compound & space group & case & method & remark & result & experiment \\
\hline
Ag$_{3}$Ca$_{2}$In$_{2}$ & C2/m & (001) slab, slab thickness = 13.1 Å & r2SCAN meta-GGA & - & surface energy 0.87 J/m² & - \\
Hf$_{3}$NSi & Cmcm & (110) slab, slab thickness = 6.4 Å & r2SCAN+SOC & - & work function 3.57 eV & - \\
Ag$_{2}$CdSe$_{2}$SiTe$_{2}$ & C2 & - & PET-OMAD-S (machine-learned potential) & - & formation energy -0.20 eV per atom & - \\
purple plague (Al$_{2}$Au) & - & (311) slab, slab thickness = 9.1 Å & r2SCAN meta-GGA & - & mean distance to the nearest neighbour 2.566 Å; distance between the film's outermost nuclei 7.944 Å; shortest distance between two atoms 2.536 Å & - \\
CN$_{3}$Zr$_{4}$ & P$\bar{1}$ & - & r2SCAN+rVV10 & - & density of states within about 0.4 eV of the Fermi level 0.282 states/eV per atom & - \\
Cs$_{2}$PtSSe & Imm2 & neutral vacant Pt site, calculated in a cell of 35 atoms & r2SCAN meta-GGA & - & mean outward shift of the defect site's first shell of neighbours 0.326 Å; largest shift of a host atom 0.436 Å & - \\
AgAt & F$\bar{4}$3m & (110) slab, slab thickness = 14.1 Å & HLE17 & doubtful: the cells may differ in a second way, such as a distortion that only some of them made, so their differences needn't come from the stated change & ionization energy 7.22 eV & - \\
ordered In$_{0.5}$Al$_{0.5}$P & Cm & - & r2SCAN meta-GGA & - & mean distance from Al to its 4 nearest neighbours 2.394 Å & - \\
Ag$_{2}$AuIn$_{2}$Pd$_{2}$ & C2/m & (100) slab, slab thickness = 9.1 Å & GGA-PBEsol & doubtful: the cells may differ in a second way, such as a distortion that only some of them made, so their differences needn't come from the stated change & work function 4.26 eV & - \\
Pd & Fm$\bar{3}$m & (111) slab, slab thickness = 4.5 Å & optB88-vdW & - & surface energy 1.64 J/m² & Pd (fcc, Fm-3m): mean surface energy = 2.1 J/m² \\
Sn$_{4}$Sr & Cmcm & (110) slab, slab thickness = 9.1 Å & r2SCAN meta-GGA & - & mean distance to the nearest neighbour 3.074 Å; distance between the film's outermost nuclei 7.688 Å; shortest distance between two atoms 2.879 Å & - \\
Cd$_{5}$Hg$_{2}$S$_{8}$Zn & Cm & neutral vacant Cd site (site 3 of 5), 48-atom supercell, referenced to the pure elements & mBEEF & doubtful: it includes the strain energy of another functional's geometry & formation energy 4.26 eV & - \\
AgNb$_{3}$O$_{8}$ & Cm & O-site S (site 7 of 8), on 1 of 24 sublattice sites & HSE06 hybrid DFT & doubtful: it includes the strain energy of another functional's geometry & substitution energy 3.77 eV & - \\
HfN$_{2}$Sc$_{2}$ & R$\bar{3}$m & Sc-site Y, on 1 of 14 sublattice sites & GGA-PBEsol & - & substitution energy 0.56 eV & - \\
black orthorhombic CsI$_{3}$Pb & - & (001) slab, slab thickness = 8.8 Å & HSE06 hybrid DFT & - & mean distance to the nearest neighbour 3.291 Å; distance between the film's outermost nuclei 7.562 Å; shortest distance between two atoms 3.053 Å & - \\
AgCuGe$_{2}$La & I$\bar{4}$m2 & - & SevenNet-0 (machine-learned potential) & - & volume 20.0 Å³ per atom & - \\